Calculated properties

According to r2SCAN+rVV10, acetylacetone (enol) adsorbed on bare monoclinic HfO2(-111) (undissociated, 0.76 molecules/nm²) (remark: at best metastable, as a reacted form is lower in r2SCAN+rVV10) has a slab deformation energy of 1.65 eV, an adsorbate contribution to the deformation energy of 2.68 eV, an interaction energy between the distorted adsorbate and distorted surface of -6.51 eV and a nonlocal dispersion component of E_ads of -0.65 eV. According to r2SCAN+rVV10, the tetragonal P42/nmc phase of HfO₂ with 6.25% of the O sublattice left vacant without charge compensation (supercell of Hf₃₂O₆₀, σij = 0 for all components) (remark: this method missed its lab check; the tetragonal cell is distorted, and is tetragonal only on average) has a relative energy with respect to the ferroelectric Pca2_1 phase of 60.2 meV per formula unit. According to DFT (PBEsol), the band of the Si-Ge stretch of GeH3 bonded to Si (mixed with the motion of the slab's own bonds; 2 modes per cell) at the reacting site after the step Ge2H6(g) → GeH3* + GeH3* (at the two atoms of one dimer (bare Si and bare Si)) on 2×1-reconstructed (001) face of Si₀.₂₅Ge₀.₇₅ otherwise covered with hydrogen (2.5 nm² surface cell) (remark: the product may have lower forms) has an intensity-weighted mean harmonic frequency of 402 cm-1. According to ωB97M-V//ωB97X-D3(BJ), gaseous Se(iPr)2 (name: diisopropylselenium) (remark: the ion is at best metastable) has a Se 4p contribution to the orbital occupied by the extra electron in the fragmented anion of 90 %, a C 2p contribution to the orbital occupied by the extra electron in the fragmented anion of 4 % and an RMS radius of the excess-electron orbital in the fragmented anion of 1.8 Å. At the r2SCAN meta-GGA level, a Ga atom (bonded to 4 O; 2.95 Å from the defect) at an O vacancy holding two H (charge 0; as two H on metals; the missing O was bonded to 1 In, 1 Ga and 2 Zn; nearest metals In at 1.9 Å, Zn at 2.4 Å, Zn at 2.4 Å, Ga at 2.7 Å and Zn at 3.4 Å) in non-crystalline In–Ga–Zn oxide with [In]:[Ga]:[Zn] = 1:1:2 (remark: not checked against measurements; a learned potential made the glass; includes a lasting rearrangement of the glass; with the core hole its sign may differ) shows an initial-state ΔBE(Ga 1s) vs. the Ga mean in the defect-free film of -0.34 eV and a Ga 1s binding energy shift without final-state effects, relative to the same atom in the absence of the defect of -0.03 eV. At the RPBE//r2SCAN+rVV10 level, the removal of one surface atom as TiBr(g) on initially bare TiN(100), after adsorbing 8.4 Br per nm² (0.71 nm² cell) (remark: not checked against measurements; an upper bound) shows a ΔE_removal at the most favorable site found, with any ligands drawn from the surface of 5.24 eV. At the rev-vdW-DF2 level, the γ-TiAl(110) slab with one I-for-Al substitution 5.5 Å from its Al-terminated surface (Miller indices in the 4-atom cell setting) (remark: this method missed its lab check on pure metals) shows a formation energy of substitutional I on the Al site relative to HI(g) − 1/2 H₂(g) and Al(s) of 2.16 eV. At the a collision-limit estimate on ωB97M-V//PBE0-D3(BJ) level, the gas-phase reaction B(NHMe)3 → B(NHMe)2 + NHMe (remark: not checked against measurements) shows a log10 of an upper bound on the high-pressure rate constant in s⁻¹ at 200 °C of -35.1, a log10 of an upper bound on the high-pressure rate constant in s⁻¹ at 300 °C of -25.5 and a log10 of an upper bound on the high-pressure rate constant in s⁻¹ at 400 °C of -18.8. At the optB88-vdW//rev-vdW-DF2 level, HfBr₃ adsorbed on the Si-terminated HfSi(210) surface (b < c < a) (remark: the same calculation in rev-vdW-DF2 missed its lab check) shows a chemisorption or physisorption energy (negative if bound) of -3.98 eV and an E_f [reference phases: Hf(s), HBr(g), H₂(g)] of -6.74 eV. At the ωB97X-D3(BJ) level, gaseous RhOBr2 (name: dibromooxorhodium) shows a ZPVE of 0.126 eV. At the r2SCAN+rVV10 level, the etch step (*O)2SiF2 + MeOH(g) → (*O)SiF2(OCH3) + *OH (MeOH breaking the Si-O back bond; once the site has reacted with 1 HF) on amorphous SiO2 with 4.1 OH per nm² (at the Si that starts bonded to F at 1.57, F at 1.58, O at 1.59 and O at 1.61 Å, whose 1.61 Å bond breaks, 1.45 nm² cell) (remark: one patch of a glass that a learned potential made; one site of one small amorphous model; the surface is metastable, as it has a lower form; charges from the smooth valence density) shows a net atomic charge of the reacting Si in the TS from Bader analysis of 3.27 e and a net atomic charge of the reacting H in the TS from Bader analysis of 0.67 e. According to r2SCAN+rVV10, a 3-atom Ru cluster on β-Si3N4(0001) with 6.0 Si-H and 6.0 NH per nm² (lowest form found, including any reaction with the surface) (remark: it reacts with the surface, and a lower structure may well be missing) has a shortest intracluster Ru–Ru distance of 2.43 Å, a shortest bond length to surface H of 1.65 Å, a cluster net charge from Bader analysis of 0.51 e, a sum of the Hirshfeld spin moments of the cluster atoms of 5.5 Bohr magnetons and an adhesion energy relative to the free cluster frozen in its supported geometry (positive = bound) of 5.68 eV. According to RPBE//rev-vdW-DF2, the reaction 2 MoO2Cl2(g) → Mo(s) + MoCl4(g) + 2 O2(g) (remark: this method missed its lab check, putting depositions too far uphill) has a ΔEel for the reaction of 10.24 eV, a reaction Gibbs energy at 200 °C with all gaseous species at partial pressures of 1 bar of 9.50 eV, a reaction Gibbs energy at 300 °C with all gaseous species at partial pressures of 1 bar of 9.35 eV and a reaction Gibbs energy at 400 °C with all gaseous species at partial pressures of 1 bar of 9.21 eV. According to r2SCAN+rVV10, rearranged bare β-Ga₂O₃(010) after HCl adsorption to a coverage of 2.9 nm⁻² (1.37 nm² supercell) (remark: from a provisional projection) has a back-bond strength as mean ICOHP before modification, Ga–O bonds that stay intact at surface Ga bonding to 1 added Cl of -5.59 eV and an average Ga-O back-bond ICOHP after surface modification (unbroken bonds, surface Ga with 1 added Cl) of -4.36 eV. According to PBE0-D3(BJ)/SMD//B3LYP-D4 with no outer waters, the aqueous conversion of [Bi(NH3)(OH)(H2O)5]²⁺ (distorted pentagonal bipyramidal, singlet) to [Bi(NH3)(OH)(H2O)4]²⁺ (pentagonal pyramidal, singlet) (stoichiometry completed with H₂O(l)) (remark: not checked against measurements) has a standard Gibbs energy change at 25 °C of -6.3 kJ/mol. According to HSE06 on r2SCAN geometries, an In atom (bonded to 5 O; 2.65 Å from the defect) at interstitial H (charge -1; as a hydroxyl; nearest metals In at 2.6 Å, In at 2.7 Å, In at 3.0 Å, In at 3.0 Å and In at 3.1 Å) in non-crystalline In–Ga–Zn oxide with [In]:[Ga]:[Zn] = 3:1:2 (remark: such values missed their lab check, which had only other elements; a learned potential made the glass; the structure isn't a minimum in HSE06; it may ionize in a larger cell; metals trap two of the electrons, and in HSE06 such forms are almost never as stable as charge +1; includes a lasting rearrangement of the glass) has a ¹¹⁵In nuclear quadrupole coupling constant (C_Q) of 206 MHz.